Calculated properties

At the HSE06 on r²SCAN geometries level, an O atom (bonded to 1 In, 1 Ga and 2 Zn; 2.76 Å from the defect) at an O vacancy holding one H (charge -1; as H on metal; the missing O was bonded to 1 In, 1 Ga and 2 Zn; nearest metals Ga at 1.9 Å, Zn at 2.1 Å, In at 2.3 Å, Ga at 2.4 Å and Zn at 2.5 Å) in amorphous InGaZnO4 (cooled at 270 K/ps) (remark: such values missed their lab check; a learned potential made the glass; metals trap two of the electrons, and in HSE06 such forms are almost never as stable as charge +1; the sign means little, as η is near 1) shows a ¹⁷O quadrupolar coupling constant C_Q of -3.46 MHz.
According to LAK on r²SCAN geometries, an O atom (bonded to 2 In and 1 Zn; 2.73 Å from the defect) at an O vacancy (charge +2; the missing O was bonded to 3 In and 1 Zn; nearest metals In at 2.2 Å, In at 2.2 Å, In at 2.4 Å, Zn at 2.9 Å and In at 3.6 Å) in amorphous 2:1:1 indium-gallium-zinc oxide (remark: such values missed their lab check; a learned potential made the glass; includes a lasting rearrangement of the glass) has a ¹⁷O quadrupolar coupling constant C_Q of 3.04 MHz.
According to LAK on r²SCAN geometries, an O atom (bonded to 2 In, 1 Ga and 1 Zn; 2.28 Å from the defect) at an O vacancy (charge 0; the missing O was bonded to 2 In and 2 Ga; nearest metals Ga at 1.5 Å, Ga at 1.9 Å, In at 2.4 Å, In at 2.5 Å and Zn at 3.5 Å) in amorphous 4:2:3 indium-gallium-zinc oxide (remark: such values missed their lab check; a learned potential made the glass; it may ionize in a larger cell) has a ¹⁷O quadrupolar coupling constant C_Q of 2.03 MHz.
At the r²SCAN level, an O atom (bonded to 1 In and 3 Zn; 3.85 Å from the defect) at interstitial H (charge -1; as a hydroxyl; nearest metals Zn at 2.4 Å, Zn at 2.5 Å, Zn at 2.6 Å, Zn at 2.6 Å and Zn at 2.7 Å) in amorphous indium zinc oxide with an atomic In:Zn ratio of 1:3 (remark: such values missed their lab check; a learned potential made the glass; it may ionize in a larger cell; metals trap two of the electrons, and in HSE06 such forms are almost never as stable as charge +1) shows a ¹⁷O quadrupolar coupling constant C_Q of -2.11 MHz and an electric field gradient asymmetry parameter of 0.75.
According to r²SCAN, an O atom (bonded to 3 In and 1 Zn; 3.50 Å from the defect) at interstitial H (charge -1; as H on metal; nearest metals In at 1.8 Å, Zn at 1.8 Å, In at 2.8 Å, Zn at 2.8 Å and Zn at 3.0 Å) in amorphous 3:1:2 indium-gallium-zinc oxide (remark: such values missed their lab check; a learned potential made the glass; usually not the lowest form at this charge; includes a lasting rearrangement of the glass) has a ¹⁷O quadrupolar coupling constant C_Q of 1.43 MHz and an electric field gradient asymmetry parameter of 0.73.
At the r²SCAN level, an O atom (bonded to 3 Ga; 3.59 Å from the defect) at interstitial H (charge -1; as H on metal; nearest metals Ga at 1.6 Å, In at 2.5 Å, Ga at 3.0 Å, Ga at 3.2 Å and Ga at 3.5 Å) in amorphous indium gallium oxide with an atomic In:Ga ratio of 1:5 (remark: such values missed their lab check; a learned potential made the glass; usually not the lowest form at this charge) shows a ¹⁷O quadrupolar coupling constant C_Q of 5.05 MHz and an electric field gradient asymmetry parameter of 0.54.
According to r²SCAN, an O atom (bonded to 3 In and 1 Zn; 3.24 Å from the defect) at an O vacancy (charge 0; the missing O was bonded to 2 In and 2 Zn; nearest metals Zn at 1.7 Å, In at 1.8 Å, In at 2.0 Å, Zn at 2.4 Å and Zn at 3.1 Å) in amorphous 5:1:6 indium-gallium-zinc oxide (remark: such values missed their lab check; a learned potential made the glass) has a ¹⁷O quadrupolar coupling constant C_Q of -2.29 MHz and an electric field gradient asymmetry parameter of 0.37.
At the LAK on r²SCAN geometries level, an O atom (bonded to 1 In, 1 Ga and 1 Zn; 3.93 Å from the defect) at an O vacancy holding one H (charge +1; as H on metal; the missing O was bonded to 1 Ga and 2 Zn; nearest metals Ga at 1.8 Å, Zn at 1.9 Å, Zn at 2.3 Å, Zn at 2.6 Å and Ga at 3.3 Å) in amorphous In-Ga-Zn oxide (In:Ga:Zn = 1:3:6) (remark: such values missed their lab check; a learned potential made the glass) shows a ¹⁷O quadrupolar coupling constant C_Q of 5.01 MHz.
At the r²SCAN level, an O atom (bonded to 1 In, 1 Ga and 1 Zn; 3.19 Å from the defect) at an O vacancy holding two H (charge +2; as one H on metal and a hydroxyl; the missing O was bonded to 2 In and 1 Zn; nearest metals In at 1.9 Å, Zn at 2.3 Å, In at 2.6 Å, Ga at 2.9 Å and Ga at 3.3 Å) in amorphous In-Ga-Zn oxide (In:Ga:Zn = 3:2:1) (remark: such values missed their lab check; a learned potential made the glass) shows a ¹⁷O quadrupolar coupling constant C_Q of 4.00 MHz and an electric field gradient asymmetry parameter of 0.60.
According to LAK on r²SCAN geometries, an O atom (bonded to 1 In, 1 Ga and 2 Zn at 1.91 to 2.16 Å) in amorphous 2:2:1 indium-gallium-zinc oxide (sample 6, generated by quenching, no defect introduced) (remark: such values missed their lab check; a learned potential made the glass) has a ¹⁷O quadrupolar coupling constant C_Q of 1.71 MHz.
According to LAK on r²SCAN geometries, an O atom (bonded to 1 Ga and 2 Zn; 3.51 Å from the defect) at interstitial H (charge -1; as a hydroxyl; nearest metals Zn at 2.5 Å, Zn at 2.5 Å, Zn at 2.6 Å, Ga at 2.7 Å and In at 2.8 Å) in amorphous 1:1:2 indium-gallium-zinc oxide (remark: such values missed their lab check; a learned potential made the glass; metals trap two of the electrons, and in HSE06 such forms are almost never as stable as charge +1; includes a lasting rearrangement of the glass) has a ¹⁷O quadrupolar coupling constant C_Q of 4.22 MHz.
At the LAK on r²SCAN geometries level, an O atom (bonded to 1 In and 3 Zn; 3.00 Å from the defect) at an O vacancy holding one H (charge -1; as H on metal; the missing O was bonded to 1 In, 1 Ga and 2 Zn; nearest metals Zn at 1.6 Å, In at 1.6 Å, Zn at 2.1 Å, Zn at 2.4 Å and Ga at 2.9 Å) in amorphous 1:1:4 indium-gallium-zinc oxide (remark: such values missed their lab check; a learned potential made the glass; it may ionize in a larger cell; metals trap two of the electrons, and in HSE06 such forms are almost never as stable as charge +1) shows a ¹⁷O quadrupolar coupling constant C_Q of -0.98 MHz.
At the r²SCAN level, an O atom (bonded to 1 Ga and 2 Zn at 1.80 to 2.02 Å) in amorphous 1:3:2 indium-gallium-zinc oxide (sample 1, generated by quenching, no defect introduced) (remark: such values missed their lab check; a learned potential made the glass) shows a ¹⁷O quadrupolar coupling constant C_Q of 4.57 MHz and an electric field gradient asymmetry parameter of 0.74.
According to r²SCAN, an O atom (neighbours Ga at 1.83 Å (which has 4 O), Ga at 1.90 Å (4 O), Ga at 2.06 Å (5 O); 2.39 Å from the defect) at an O vacancy holding one H (charge +1; as H on metal; the missing O was bonded to 4 Ga; nearest metals Ga at 1.8 Å, Ga at 2.1 Å, Ga at 2.2 Å, Ga at 2.3 Å and Ga at 3.4 Å) in amorphous-phase Ga2O3 (remark: such values missed their lab check; a learned potential made the glass) has a ¹⁷O quadrupolar coupling constant C_Q of 6.53 MHz and an electric field gradient asymmetry parameter of 0.26.
At the HSE06 on r²SCAN geometries level, an O atom (bonded to 2 In, 1 Ga and 1 Zn; 3.61 Å from the defect) at interstitial H (charge -1; as H on metal; nearest metals In at 1.9 Å, In at 2.0 Å, Ga at 2.8 Å, Ga at 3.0 Å and In at 3.1 Å) in amorphous 10:1:1 indium-gallium-zinc oxide (remark: such values missed their lab check; a learned potential made the glass; usually not the lowest form at this charge) shows a ¹⁷O quadrupolar coupling constant C_Q of 2.23 MHz.
According to r²SCAN, an O atom (bonded to 2 In and 2 Zn; 3.56 Å from the defect) at an O vacancy (charge +2; the missing O was bonded to 2 In and 2 Zn; nearest metals In at 2.2 Å, Zn at 2.3 Å, Zn at 2.4 Å, In at 2.6 Å and Zn at 3.4 Å) in amorphous indium zinc oxide with an atomic In:Zn ratio of 1:2 (remark: such values missed their lab check; a learned potential made the glass; includes a lasting rearrangement of the glass) has a ¹⁷O quadrupolar coupling constant C_Q of 1.89 MHz and an electric field gradient asymmetry parameter of 0.34.
At the HSE06 on r²SCAN geometries level, an O atom (bonded to 3 In; 3.94 Å from the defect) at interstitial H (charge -1; as H on metal; nearest metals In at 1.9 Å, In at 2.0 Å, In at 2.9 Å, In at 3.1 Å and In at 3.1 Å) in amorphous In2O3 (remark: such values missed their lab check; a learned potential made the glass; usually not the lowest form at this charge) shows a ¹⁷O quadrupolar coupling constant C_Q of 5.55 MHz.
At the HSE06 on r²SCAN geometries level, an O atom (bonded to 2 Ga and 1 Zn; 2.53 Å from the defect) at an O vacancy (charge 0; the missing O was bonded to 2 Ga and 1 Zn; nearest metals Ga at 1.6 Å, Ga at 1.8 Å, Zn at 2.5 Å, Ga at 3.0 Å and Ga at 3.3 Å) in amorphous gallium zinc oxide with an atomic Ga:Zn ratio of 5:1 (remark: such values missed their lab check; a learned potential made the glass) shows a ¹⁷O quadrupolar coupling constant C_Q of 5.87 MHz.
At the LAK on r²SCAN geometries level, an O atom (bonded to 1 In and 2 Ga at 1.83 to 2.19 Å) in amorphous 2:3:1 indium-gallium-zinc oxide (sample 1, generated by quenching, no defect introduced) (remark: such values missed their lab check; a learned potential made the glass) shows a ¹⁷O quadrupolar coupling constant C_Q of 5.33 MHz.
According to HSE06 on r²SCAN geometries, an O atom (bonded to 2 In and 1 Ga at 1.95 to 2.21 Å) in amorphous In-Ga-Zn oxide (In:Ga:Zn = 4:1:1) (defect-free, quenched sample 1) (remark: such values missed their lab check; a learned potential made the glass; the sign means little, as η is near 1) has a ¹⁷O quadrupolar coupling constant C_Q of -3.61 MHz.
At the r²SCAN level, an O atom (bonded to 2 In and 1 Ga; 2.65 Å from the defect) at an O vacancy (charge +2; the missing O was bonded to 3 In and 1 Ga; nearest metals In at 2.2 Å, Ga at 2.3 Å, In at 2.5 Å, In at 2.6 Å and Ga at 3.8 Å) in amorphous indium gallium oxide with an atomic In:Ga ratio of 1:1 (remark: such values missed their lab check; a learned potential made the glass) shows a ¹⁷O quadrupolar coupling constant C_Q of 6.42 MHz and an electric field gradient asymmetry parameter of 0.10.
At the r²SCAN level, an O atom (bonded to 4 In at 2.16 to 2.35 Å) in amorphous In-Ga-Zn oxide (In:Ga:Zn = 5:1:3) (defect-free, quenched sample 1) (remark: such values missed their lab check; a learned potential made the glass) shows a ¹⁷O quadrupolar coupling constant C_Q of -2.34 MHz and an electric field gradient asymmetry parameter of 0.29.
At the LAK on r²SCAN geometries level, an O atom (bonded to 2 In, 1 Ga and 1 Zn; 2.94 Å from the defect) at an O vacancy (charge 0; the missing O was bonded to 1 Ga and 3 Zn; nearest metals Zn at 1.5 Å, Zn at 1.6 Å, Zn at 1.6 Å, Ga at 2.7 Å and In at 3.5 Å) in amorphous In-Ga-Zn oxide (In:Ga:Zn = 1:2:1) (remark: such values missed their lab check; a learned potential made the glass) shows a ¹⁷O quadrupolar coupling constant C_Q of -2.63 MHz.
At the r²SCAN with semicore states level, an O atom (bonded to 1 Ga and 2 Zn at 1.83 to 1.95 Å) in amorphous Ga-Zn oxide (Ga:Zn = 1:1) (defect-free, quenched sample 2) (remark: such values missed their lab check; a learned potential made the glass) shows a ¹⁷O quadrupolar coupling constant C_Q of 3.67 MHz.